Simulation summary

compound, space group, case, theory, result
monoclinic NbVB8 (niobium vanadium boride), C2/m, under an applied pressure of 3 GPa, r²SCAN, distance from vanadium to the furthest atom in its first coordination sphere 2.312 Å; volume change -1.183 %
VRh, Cmmm, -0.8% uniaxial strain along [001], r²SCAN, distance from vanadium to the furthest atom in its first coordination sphere 2.766 Å; mean transverse normal strain 0.218 %